Crystal, Space group, Case, Theory, Remark, Work function Φ [eV]
AgAl6, "R-3m, No. 166", "(11-20) facet, slab thickness = 7.2 Å", GGA-PBEsol, -, 4.12
LaCo2, "P6/mmm, No. 191", "(11-20) facet, slab thickness = 9.7 Å", r²SCAN, doubtful, 3.06
Pd3AsSe, C2/m, "(001) surface, 6.4 Å film", GGA-PBEsol, -, 4.82
Nb2WS4Se2, -, "antimony substituting for selenium in a sheet, 1 of 8 replaced", HSEsol, doubtful, 6.07
IrNi, "R-3m, No. 166", "(10-10) facet, slab thickness = 4.6 Å", GGA-PBEsol, -, 5.25
η-Ti3N2, R-3m, "(11-20) surface, 8.9 Å film", GGA-PBEsol, -, 3.14
FePd2Ni5, "I4/mmm, No. 139", "(100) facet, slab thickness = 3.6 Å", HSE06, -, 4.54
YPdAuAg, I-4m2, "(100) surface, 4.2 Å film", MS1, -, 3.95